| formula | symmetry | functional | result |
|---|---|---|---|
| C6H12MgO14P2 | P-1 | r2SCAN+rVV10 | electron mass (at 4° from a) 1.5 m_e; electron mass (at 5° from the normal to the ac plane) 11 m_e |
| Na2Sb4O7 | C2/c | r2SCAN | field gradient Vzz (Na) 1.97 ×10²¹ V/m²; field gradient's asymmetry (Na) 0.24; quadrupole coupling size (Na) 4.96 MHz; highest NQR line (Na) 2.50 MHz |
| Zr4FeCoAs2 | Pm | r2SCAN | resistivity times mean free path along worst axis 61.2 ×10⁻¹⁶ Ω m² |
| Ca3LaZn4 | P4/mmm | r2SCAN | nearest neighbours (Ca–Zn) 3.17 Å; nearest neighbours (La–Zn) 3.24 Å |
| WFeAl | I4mm | r2SCAN | reflectance (450 nm) 52 %; reflectance (550 nm) 50 %; reflectance (633 nm) 52 %; reflectance (650 nm) 53 % |
| K3Sr2PaS6 | C2/m | r2SCAN+rVV10 shifted to the HSE06 gap | refractive index at long wavelengths 2.05; electronic permittivity 4.20; refractive index at 589 nm 2.14; birefringence at long wavelengths 0.056; birefringence at 589 nm 0.068; Abbe number 16 |
| CaAuIn5 | P4/mmm | r2SCAN | plasma frequency 5.89 eV; rms Fermi velocity 9.19 ×10⁵ m/s; resistivity times mean free path 14.1 ×10⁻¹⁶ Ω m²; lowest plasma frequency 5.24 eV; highest plasma frequency 6.18 eV; resistivity times mean free path along best axis 13.1 ×10⁻¹⁶ Ω m² |
| CsTl2NpBr6 | P21/c | r2SCAN+U | magnetisation 0.11 T |
| Mg4In3Ga3 | I-43d | r2SCAN | field gradient Vzz (Mg) 1.03 ×10²¹ V/m²; field gradient's asymmetry (Mg) 0.00; quadrupole coupling size (Mg) 4.96 MHz; highest NQR line (Mg) 1.49 MHz; field gradient Vzz (In) -5.58 ×10²¹ V/m²; field gradient's asymmetry (In) 0.00 |
| KPdAsS4 | I4/mcm | r2SCAN+rVV10 | nearest neighbours (As–S) 2.18 Å; nearest neighbours (Pd–S) 2.34 Å; nearest neighbours (K–S) 3.29 Å |
| AuPuO5 | P-1 | r2SCAN shifted to the HSE06 gap | refractive index at long wavelengths 2.85; electronic permittivity 8.12; refractive index at 589 nm 3.64; birefringence at long wavelengths 0.534; birefringence at 589 nm 0.621; onset of direct absorption at 1 per μm 2.07 eV |
| Sr2Co2GaC | Immm | r2SCAN | mean Bader basin volume (Sr) 19.9 Å³; mean Bader basin volume (Co) 19.3 Å³; mean Bader basin volume (Ga) 25.1 Å³; mean Bader basin volume (C) 16.1 Å³ |